Simulation summary

SOGGA11 predicts that ordered Hg0.75Cd0.25S [Amm2] has a mean atomic volume of 28.5 Å³/atom.

GGA-PBEsol predicts that VZrCN [R3m] has a mean atomic volume of 10.4 Å³/atom.